Computed values

rhombohedral ordered Mg<sub>0.75</sub>Zn<sub>0.25</sub>O (space group R-3m, No. 166) by PBE → lattice constant a 3.024 Å, lattice constant c 29.56 Å, density 4.304 g/cm³, mean distance to the nearest neighbour 2.129 Å, shortest distance between two atoms 2.117 Å
hexagonal ordered InSe<sub>0.5</sub>S<sub>0.5</sub> (space group P6<sub>3</sub>mc, No. 186) by r2SCAN+D3(BJ) → lattice constant a 3.946 Å, lattice constant c 16.64 Å, density 5.041 g/cm³, mean distance to the nearest neighbour 2.582 Å, mean spacing of the layers 8.321 Å